Simulation summary

| Crystal | Space group | Case | Theory | Result |
|---|---|---|---|---|
| pyrite-type SiN₂ | - | platinum substituting for silicon (Pt_{Si}), 12.5% Pt | revM11 | calculated width of the largest electronic gap close to E_F 10.43 eV; calculated highest occupied to lowest unoccupied eigenvalue gap 10.43 eV |
| VTi₃Hf₂N₆ | Pm | neutral hafnium-on-titanium antisite (Hf_{Ti}) (site 2 of 3), 24-atom cell | r²SCAN | spin polarization around the Fermi energy 6.84 % |
| GaCsSe₂ | C2/c | neutral cesium vacancy (V_{Cs}), 32-atom cell, from the pure elements | PET-OMat-S (machine-learned potential) | E_form 2.68 eV |
| Zr2PbO2 | I4/mmm | neutral Pb vacancy, 25-atom cell, from the pure elements | PET-OMAD-S (machine-learned potential) | E_form 1.71 eV |